Simulation summary

r2SCAN+rVV10 predicts that Br2Fe2S (Cmc21, no. 36) has a volume of 20.9 Å³/atom.
r2SCAN+rVV10 gives CuCoAuSe3 (copper cobalt gold selenide) (Pca21, no. 29) a volume of 17.4 Å³/atom.
r2SCAN+U+rVV10 gives F2SeW (C2/c, no. 15) a volume of 17.6 Å³/atom.
DFT-r2SCAN predicts that CoPd5Ge3 (Pmm2) has a volume of 14.7 Å³/atom.
DFT-r2SCAN gives NaTa2Se (P4/nmm) (no spin) a volume of 21.0 Å³/atom.
DFT-r2SCAN gives Sc5Ti10N18 (C2/m) a volume of 10.8 Å³/atom.
r2SCAN+rVV10 predicts that TaCo3CuAs4 (tantalum cobalt copper arsenide) (P21/m, no. 11) has a volume of 14.0 Å³/atom.
DFT-r2SCAN predicts that Ba2CuCoN2 (barium copper cobalt nitride) (Fmmm, no. 69) has a volume of 20.4 Å³/atom.